Crystal, Symmetry, Method, DOS at the Fermi level (SOC included) [per eV per atom]
Au2Ag3Mg3, Pmmm, r²SCAN, 0.27
Pt2Pd3Ba8, C2/m, r²SCAN, 0.49
PtPd2Zr3, P2_1/m, r²SCAN, 0.66
Ba2Au7In, P-4m2, r²SCAN, 0.41